Calculated properties

crystal & system & method & remark & Mo 3d5/2 core-level binding energy relative to E$_F$ (calibrated against one experimental peak) [eV] & binding energy offset of the molybdenum 3d5/2 photoemission peak from the substrate's own peak [eV] & Mo 3d5/2 core-level shift excluding final-state screening, relative to the same line of the substrate [eV] & final-state (screening) contribution to the Mo 3d5/2 binding energy shift from the substrate line [eV] \\
\hline
clean Mo(110) surface & surface Mo atom (bonded to 10 Mo, and to 2 F and N of the adsorbate; 0.1 Å above the adsorbate-free surface's top heavy atom) beside reacted NF3 (split into N (on Mo) and 3 × F (on Mo)), coverage 0.89 per nm² & r²SCAN ΔSCF on r²SCAN+rVV10 geometries & its lab check passed, but had no case like this; other products may be lower & 228.14 & 0.24 & 0.51 & -0.27 \\